When BiInLa₄O (Cmcm, orthorhombic) is calculated with r²SCAN+rVV10, the electrons per atom (filled shells, In 5p) is 2.3, the band centre from the Fermi level (filled shells, In 5p) is -1.08 eV, the electrons per atom (filled shells, Bi 6s) is 1.6, the band centre from the Fermi level (filled shells, Bi 6s) is -10.88 eV, the electrons per atom (filled shells, Bi 6p) is 3.7 and the band centre from the Fermi level (filled shells, Bi 6p) is -2.45 eV.

When MnN2S2 (P-1) is calculated with HSE, the calculated least direct gap is 1.33 eV.

When Ag3Au4Zn2 (C2/m) is calculated with r²SCAN, the interband ε2 (3 eV) is 5.2 and the interband ε2 (5 eV) is 4.2.

We ran r²SCAN on KCuGaF6 (P21/c) and found that its distance to the next valence band of its spin is 0.00 eV.

When Mn₆Mo₂P₃ (Pmmn, orthorhombic) is calculated with r²SCAN, the resistivity times mean free path along worst axis is 46.6 ×10⁻¹⁶ Ω m².

When Pd₅Si₃ (C2/c, monoclinic) is calculated with r²SCAN, the states at the Fermi level per eV per atom of its element (Pd 4d) is 0.17 and the states at the Fermi level per eV per atom of its element (Si 3p) is 0.30.

We ran r²SCAN+U on ZrNiBi₂O₆ (P2₁/c, monoclinic) and found that its hole mass (at 6° from the normal to the bc plane) is 0.99 m_e, its hole mass (along b) is 2.0 m_e and its hole mass (at 6° from c) is 3.6 m_e.

We ran r²SCAN on CaRuIrGa2 (P4/nmm) and found that its mean Bader charge (Ca) is 1.43 e, its mean Bader charge (Ru) is -0.54 e, its mean Bader charge (Ir) is -1.50 e and its mean Bader charge (Ga) is 0.31 e.